[DFT (PBEsol)] ScIn2Al3Mg3O12 [Cm, no. 8]: mixing enthalpy with respect to R3m InAlMgO4 and R3m ScAlMgO4 = 12.16 meV atom⁻¹